r²SCAN gives NaCaNi2Ti8N12 [C2/m] a K_0 of 211 GPa.